Simulation summary

Task: estimate the HSE06 result for the Hf2P2Pd (10-10) surface in P6_3/mmc (13.5 Å film).
Answer: workfunction 3.8 eV

Task: estimate the vdW-DF2 result for Sc2CoIn in P4/mmm (remark: doubtful: it includes the strain energy of another functional's geometry).
Answer: E_form -0.4 eV per atom

Task: estimate the HSE06 result for MgCd3S2Se2 in R3m.
Answer: volume 27 Å^3/atom

Task: estimate the SG4 result for a 2D sheet of S4SnTe in C2/m (1 layer).
Answer: electron band mass 0.41 mₑ

Q: What does MS1 give for Ba2CdO2S2Zn in Cm?
A: The calculated Eg is 2.6 eV.

Q: What does HSE06 give for AuBr4CuI2Rb2 in Fmmm?
A: The density ρ is 4.590 g cm⁻³, the average nearest-neighbor distance is 2.752 Å, the unit cell dimension a is 11.07 Å, the b-axis length is 11.49 Å, the lattice parameter c is 11.43 Å and the average distance between each I atom and its closest neighbour is 2.653 Å.

Q: What does r²SCAN+rVV10 give for Sb at the W position (Sb_W) (site 4 of 4) in SSe3W2 in P3m1 (1 in 12)?
A: The unit cell dimension a is 3.304 Å, the lattice parameter c is 25.92 Å, the average distance from the dopant site to its 6 nearest neighbors is 2.707 Å and the relative change in volume per atom is 2.158 %.

Q: What does PBEsol give for the NiSn5Y3 (10-10) surface in P-62m (6.6 Å film)?
A: The electronic DOS in a window of about ±0.2 eV centered on the Fermi energy is 0.570 states/eV per atom.

Q: What does TM give for the Al2AsBP2 (11-20) surface in P3m1 (3.7 Å film)?
A: The ionization potential (IP) is 5.7 eV.

Q: What does HSE06 give for a neutral Se self-interstitial (Se_i) in BaO6Se2Sr in R-3 (30-atom cell, from the pure elements)?
A: The defect formation energy is 1.8 eV.

Q: What does PET-MAD-S 1.6+D3(BJ) (machine-learned potential) give for a sheet of WSTe in R3m (1 layer)?
A: The cleaving energy is 0.4 J/m2.

Task: estimate the MS-B86bl result for the CuIr (100) surface in C2/m (4.3 Å film) (remark: doubtful: it includes the strain energy of another functional's geometry).
Answer: γ_surf 1.9 J/m2

Task: estimate the HSE06 result for Ta substituting for Y in AlB2-type YB2 in P6/mmm (1 in 8).
Answer: electronic DOS in a window of about ±0.4 eV centered on the Fermi energy 0.191 states/eV per atom

Task: estimate the r²SCAN+rVV10 result for Re at the Ta position (Re_Ta) (next to 3 N and 3 O) in NOTa in C2/m (1 in 12) (remark: doubtful: it includes the strain energy of another functional's geometry).
Answer: substitution energy 5.6 eV

Q: What does SG4 give for the (001) surface of NaCdAs in Pnma (12.0 Å film)?
A: The calculated Eg is 0.0 eV.

Q: What does r2SCAN give for the Au6InSc2 (100) surface in C2/m (8.7 Å film)?
A: The workfunction is 3.9 eV.